Simulation summary

According to DFT-PBE, IrCoSi4 [R-3m, No. 166] (at 16 GPa) has a DOS near E_F (about ±0.4 eV) of 0.310 states/eV per atom.
At the DFT-PBE level, TiAlNb5Ru7 [Amm2] (+3% uniaxial strain along [010], other dimensions held) (remark: doubtful: the average over energy may be far from the value at the Fermi level itself, and can even change the other way) shows a DOS near E_F (about ±0.4 eV) of 0.777 states/eV per atom.
At the DFT-PBE level, CoGa3 [P42/mnm, No. 136] (-1.5% uniaxial strain along [001]) (remark: doubtful: the average over energy may be far from the value at the Fermi level itself, and can even change the other way) shows a DOS near E_F (about ±0.4 eV) of 0.376 states/eV per atom.
According to DFT-PBEsol, Sr2Pt5Cd5 [Amm2, No. 38] has a DOS near E_F (about ±0.4 eV) of 0.414 states/eV per atom.